With RPBE + transition-state theory with a kT/h prefactor, we obtain for a C dangling bond back-bonded to three Si atoms near the SiO2/4H-SiC(1-100) interface (0.2 Å into the 4H-SiC from interface 1, total charge 0, reaction: C• + H2 → C-H + H) (remark: one path at one site in one model; the same calculation in HSE06 missed its lab check) an order of magnitude, log10(k/s⁻¹), of the forward rate with zero-point vibrational energy correction at 125 °C of 6.2, an order of magnitude, log10(k/s⁻¹), of the forward rate with zero-point vibrational energy correction at 400 °C of 9.2, a decadic logarithm of the ZPVE-corrected rate constant of the reverse reaction in s⁻¹ at 125 °C of 8.2 and a decadic logarithm of the ZPVE-corrected rate constant of the reverse reaction in s⁻¹ at 400 °C of 10.3.

Calculations on a near-interface Si dangling bond with two O and one Si back-bonds at SiO2 on Si(001) (model 2) (0.9 Å into the amorphous SiO2 from interface 1, total charge 0, reaction: Si-H + HF → Si-F + H2) with HSE06 + transition-state theory with a kT/h prefactor (remark: one path at one site in one model; the reactants have a lower arrangement; not checked against measurements) yield an order of magnitude, log10(k/s⁻¹), of the forward rate with zero-point vibrational energy correction at 125 °C of -2.3 and an order of magnitude, log10(k/s⁻¹), of the forward rate with zero-point vibrational energy correction at 400 °C of 4.1.